We ran DFT-LDA on the ordered Ta$_{0.5}$Nb$_{0.5}$Co(010) surface (#11) (film thickness 7.8 Å) (remark: doubtful: it includes the strain energy of another functional's geometry) and found that its surface energy γ is 2.90 J/m2. We ran r2SCAN meta-GGA on the Sc$_{2}$InN$_{3}$(001) surface (#63) (film thickness 9.1 Å) and found that its surface energy γ is 1.17 J/m2. When the ordered In$_{0.4}$Al$_{0.6}$N(100) surface (#5) (film thickness 3.6 Å) is calculated with r2SCAN+D3(BJ), the surface energy γ is 2.40 J/m2. When the RuPtO$_{4}$(010) surface (#14) (film thickness 4.5 Å) is calculated with r2SCAN meta-GGA, the surface energy γ is 1.66 J/m2.